According to r2SCAN, from the Fermi surface, Lu$_2$Y$_3$In$_3$ (space group P6$_3$/mcm) has a mean plasma frequency of 1.50 eV. At the r2SCAN, from the Fermi surface level, LaRhGe (space group Pnma) shows a mean plasma frequency of 1.56 eV. According to r2SCAN, from the Fermi surface, WNi4 (space group I4/m) has a mean plasma frequency of 3.26 eV. According to r2SCAN+rVV10, from the Fermi surface, LaCBr (space group C2/m) has a mean plasma frequency of 3.13 eV. According to r2SCAN, from the Fermi surface, ReGa$_2$Al (space group P4$_2$/mnm) has a mean plasma frequency of 1.82 eV. At the r2SCAN+rVV10, from the Fermi surface level, SnPdLaH2 (space group #194) shows a mean plasma frequency of 4.28 eV. At the r2SCAN+rVV10, from the Fermi surface level, LaCu$_4$PO (space group P$\bar{3}$) shows a mean plasma frequency of 2.35 eV. At the r2SCAN+rVV10, from the Fermi surface level, BaAuSi (space group P6$_3$/mmc) shows a mean plasma frequency of 4.64 eV. According to r2SCAN, from the Fermi surface, Ti$_3$Co$_5$Ni$_{15}$P$_6$ (space group R3m) has a mean plasma frequency of 1.26 eV. According to r2SCAN, from the Fermi surface, YPd$_2$Ga (space group Pnma) has a mean plasma frequency of 3.51 eV. According to r2SCAN, from the Fermi surface, LiSc3O4 (space group I4/mmm) has a mean plasma frequency of 5.10 eV. According to r2SCAN, from the Fermi surface, ZrCu$_2$P$_2$ (space group P$\bar{3}$m1) has a mean plasma frequency of 2.76 eV. According to r2SCAN, from the Fermi surface, YRuP (space group Pnma) has a mean plasma frequency of 2.16 eV. At the r2SCAN, from the Fermi surface level, YRhP (space group Pnma) shows a mean plasma frequency of 2.90 eV. At the r2SCAN+rVV10, from the Fermi surface level, PtCu$_2$Au$_7$AlO$_2$ (space group P3m1) shows a mean plasma frequency of 5.90 eV. At the r2SCAN+rVV10, from the Fermi surface level, K$_2$PdH$_5$ (space group P4/mmm) shows a mean plasma frequency of 3.10 eV. According to r2SCAN, from the Fermi surface, NbNi$_2$Rh (space group Pmmn) has a mean plasma frequency of 2.68 eV. At the r2SCAN+rVV10, from the Fermi surface level, ThAsSe (space group P4/nmm) shows a mean plasma frequency of 4.94 eV. At the r2SCAN, from the Fermi surface level, ScZr$_3$Fe$_8$ (space group R3m) shows a mean plasma frequency of 3.34 eV. At the r2SCAN+rVV10, from the Fermi surface level, YCCl (space group C2/m) shows a mean plasma frequency of 3.95 eV. According to r2SCAN, from the Fermi surface, LiNi$_2$P$_2$ (space group I4/mmm) has a mean plasma frequency of 4.51 eV. According to r2SCAN+rVV10, from the Fermi surface, WTe$_2$I (space group Pmmn) has a mean plasma frequency of 3.76 eV. At the r2SCAN, from the Fermi surface level, ScRuGe (space group P$\bar{6}$2m) shows a mean plasma frequency of 2.86 eV. At the r2SCAN+rVV10, from the Fermi surface level, Lu$_5$Pb$_3$ (space group P6$_3$/mcm) shows a mean plasma frequency of 1.74 eV. At the r2SCAN+rVV10, from the Fermi surface level, NiGeSi$_2$ (space group P$\bar{3}$m1) shows a mean plasma frequency of 3.05 eV. According to r2SCAN, from the Fermi surface, Ti$_5$AlSb$_2$ (space group I4/mcm) has a mean plasma frequency of 2.32 eV. According to r2SCAN, from the Fermi surface, BaY$_3$Zn$_4$Se$_2$ (space group R$\bar{3}$m) has a mean plasma frequency of 2.74 eV. At the r2SCAN, from the Fermi surface level, Hf4Nb5H7 (space group I4mm) shows a mean plasma frequency of 4.55 eV. At the r2SCAN, from the Fermi surface level, A15 Zr$_3$Sn (space group Pm$\bar{3}$n) shows a mean plasma frequency of 3.61 eV. According to r2SCAN, from the Fermi surface, Heusler LiIrGa$_2$ has a mean plasma frequency of 7.59 eV. At the r2SCAN, from the Fermi surface level, CaNiSn (space group Pnma) shows a mean plasma frequency of 3.70 eV. At the r2SCAN, from the Fermi surface level, LuNi$_2$Si$_2$ (space group I4/mmm) shows a mean plasma frequency of 5.17 eV.